Simulation summary

Crystal; Symmetry; System; Functional; Remark; Result; experimental value
TaMoCN; P-3m1; P substituting for C, 1 in 8; WC; -; density of states within about 0.4 eV of the Fermi level 0.337 states/eV per atom; -
BaMg6Zn4; P-6m2, No. 187; In replacing Zn (In_Zn) (8-fold site), 1/12 substitution; r2SCAN+SOC; -; density of states within about 0.4 eV of the Fermi level 0.369 states/eV per atom; -
ZnHfN2; P3m1, No. 156; -; r2SCAN; -; "lattice constant a 3.246 Å; lattice constant c 5.281 Å"; -
Al7P3As4; Cm, No. 8; -; HSE06; -; "lattice constant a 13.10 Å; lattice constant b 3.950 Å; lattice constant c 11.85 Å; β of the conventional cell 95.77 °"; -
Hf2TiS2Se4; P-3m1, No. 164; -; HSE06+D3(BJ); doubtful: the average over energy may be far from the value at the Fermi level itself, and can even change the other way; density of states within about 0.4 eV of the Fermi level 0.088 states/eV per atom; -
Ac2MnNiO6; C2/m, No. 12; -; r2SCAN+rVV10; -; largest spin moment on one atom 2.790 μB; -
CaPdGa11; P-1; neutral Ga vacancy (12-fold site), 26-atom cell, from the pure elements; HSE06; doubtful: it includes the strain energy of another functional's geometry; defect formation energy 0.0 eV; -
Rb2NbCl6; Fm-3m, No. 225; Bi replacing Nb (Bi_Nb), 1/4 substitution; HSE06; -; substitution energy 0.7 eV; -
epsilon-Fe5Al8; -; -; MS1; doubtful: it includes the strain energy of another functional's geometry; energy of formation -0.3 eV per atom; -
Cd3ZnTeSe3; Cm; -; PBEsol; -; "density 5.722 g/cm³; mean distance to the nearest neighbour 2.540 Å; lattice constant a 8.600 Å; lattice constant b 8.564 Å; lattice constant c 7.396 Å; β of the conventional cell 125.2 °"; -
ScSbSe3; P21/m; sheet, 2 layers; rVV10; -; ionization potential 5.5 eV; -
Cu3Sn; Pm-3m, No. 221; -; r2SCAN; -; "lattice constant a 3.830 Å; density 9.140 g/cm³; mean distance to the nearest neighbour 2.709 Å; shortest distance between two atoms 2.709 Å"; Cu3Sn (phase not stated): density = 8.9 g/cm³ (298 K)